At the rev-vdW-DF2 level, neutral $\mathrm{V_{S}}$ (site 6 of 7) in ZrMo$_3$S$_7$Te [P3m1] (36-atom cell) shows an average DOS within approximately ±0.4 eV of the Fermi level of 0.284 states/eV per atom.